Computed values

Task: estimate the PET-OMat-S (machine-learned potential) result for ScPdCu3Ni intermetallic (R3m, #160).
Answer: transverse speed of sound in a polycrystal 2.634 km/s and elastic Debye temperature 368.7 K

Q: What does Stillinger-Weber (force field) give for ordered Zn0.625Hg0.375Se0.5Te0.5 (Cm, #8)?
A: The transverse speed of sound in a polycrystal is 1.882 km/s and the elastic Debye temperature is 208.4 K.